| formula | space group | case | theory | remark | result |
|---|---|---|---|---|---|
| hafnium(IV) oxide (HfO₂) | Pca2₁, No. 29 | phosphorus atom occupying a hafnium lattice site (P_Hf) | HSE | this method missed its lab check | highest stable charge 1 e; lowest stable charge -1 e |
| zirconium(III) nitride (ZrN) | Fm3̄m, No. 225 | random distribution of H on the N sublattice, 12.0 defects per 100 lattice sites, i.e. 24% of the N sublattice | GGA-PBEsol | - | shortest distance from H to the nearest H 3.18 Å; shortest distance from H to the nearest N 3.16 Å; shortest distance from H to the nearest Zr 2.19 Å; shortest distance from N to the nearest N 3.17 Å; shortest distance from N to the nearest Zr 2.19 Å; shortest distance from Zr to the nearest Zr 3.09 Å |
| pristine (110) facet of rutile-type TiO₂ | - | surface O atom (bonded to 2 Ti, and to Hf of the adsorbate; level with the adsorbate-free surface's top heavy atom; one of 2 alike) beside the adsorbed product of the step HfCl4 → HfCl3* + Cl*, 0.87 nm⁻² coverage | r2SCAN ΔSCF on r2SCAN+rVV10 geometries | its lab check passed, but had no case like this; the product may have lower forms | core-level O 1s binding energy (from the vacuum level of the adsorbate-free surface, calibrated to one measured line) 535.94 eV; core-level O 1s binding-energy shift (relative to the substrate's own line) -0.12 eV; initial-state part of the O 1s shift (relative to the substrate's own line) -0.35 eV; final-state (screening) part of the O 1s shift (relative to the substrate's own line) 0.23 eV |
| O-site vacancy in 1:1 In:Ga amorphous oxide (cation atomic ratio) | - | realization no. 7 of the 180-atom cell | HISS + transition-state theory with r2SCAN prefactors | a learned potential made the glass; not checked against measurements; corrected for the glass's own relaxation | log10 of the defect's diffusivity in cm²/s (charge +2, at 100 °C) -23.4; log10 of the defect's diffusivity in cm²/s (charge +2, at 200 °C) -19.0; log10 of the defect's diffusivity in cm²/s (charge +2, at 300 °C) -16.2; log10 of the defect's diffusivity in cm²/s (charge +2, at 400 °C) -14.3 |
| gaseous RuOF4 | - | name: tetrafluorooxoruthenium | ωB97M-V//ωB97X-D3(BJ) | - | electronic energy of the triplet relative to the singlet 0.45 eV |
| polar orthorhombic (Pca21) Hf₀.₅Zr₀.₅O₂ with La on 6.25% of the cation sites and Ta on 6.25% of the cation sites | - | zero stress, one Hf₁₄Zr₁₄La₂Ta₂O₆₄ SQS supercell, coherent switching path through the t-phase | r2SCAN+rVV10 | not checked against measurements | switching barrier 40.1 meV per formula unit; energy of the reversed state relative to the start, with the dopants left in place -6.8 meV per formula unit; spontaneous polarization (half the charge switched along c) 51.5 μC/cm² |
| SiO adsorbed on Si-terminated C54-TiSi2(111) | - | - | r2SCAN+rVV10//rev-vdW-DF2 | the same calculation in rev-vdW-DF2 missed its lab check on binding energies | harmonic free energy of adsorption at 10 Pa (200 °C) -1.31 eV; harmonic free energy of adsorption at 10 Pa (300 °C) -1.06 eV; harmonic free energy of adsorption at 10 Pa (400 °C) -0.81 eV |
| H interstitial defect in a low-density amorphous InGaZnO₄ network (4.75 g cm⁻³) | - | realization no. 6 of the 168-atom cell | r2SCAN + transition-state theory | a learned potential made the glass; not checked against measurements | ratio of the proton's diffusivity to the deuteron's (at 100 °C) 2.1; ratio of the proton's diffusivity to the deuteron's (at 200 °C) 1.8; ratio of the proton's diffusivity to the deuteron's (at 300 °C) 1.6; ratio of the proton's diffusivity to the deuteron's (at 400 °C) 1.6 |
| clean Si(111)-2×2 with adatoms | - | band of the umbrella of SiH3 bonded to Si (2 modes per cell) at the reacting site after the step Si2H6(g) → SiH3* + SiH3* (at an adatom and the nearest rest atom (bare Si and bare Si)), slab model with a cell area of 1.5 nm² | GGA-PBEsol | not checked against measurements; the product may have lower forms; rough, from few k-points | infrared intensity (per cell, summed over both in-plane directions) 4.9 km/mol |
| gas-phase reaction HfH4 → HfH3 + H | - | - | a collision-limit estimate on CCSD(T)//PBE0-D3(BJ) | not checked against measurements | log10 of an upper bound on the high-pressure rate constant in s⁻¹ (200 °C) -19.7; log10 of an upper bound on the high-pressure rate constant in s⁻¹ (300 °C) -13.2; log10 of an upper bound on the high-pressure rate constant in s⁻¹ (400 °C) -8.7 |
| gaseous Sn(OtBu)3 | - | name: tris(tert-butoxo)tin | binary-encounter-Bethe (BEB) theory on Hartree-Fock orbitals with an ωB97M-V threshold | not checked against measurements | total electron-impact ionization cross section at 8 eV 0.00875 Å²; total electron-impact ionization cross section at 10 eV 0.229 Å²; total electron-impact ionization cross section at 12 eV 0.614 Å²; total electron-impact ionization cross section at 15 eV 3.11 Å²; total electron-impact ionization cross section at 20 eV 11.3 Å²; total electron-impact ionization cross section at 30 eV 24.1 Å² |
| gaseous Nb(CH3)3Cl2 | - | - | PBE0-D3(BJ) | - | Nb-C distance (centre to ligand) 2.135 Å; Nb-Cl distance (centre to ligand) 2.323 Å; intrinsic atomic orbital charge on the central Nb 1.41 e; Bader charge on the central Nb 2.23 e |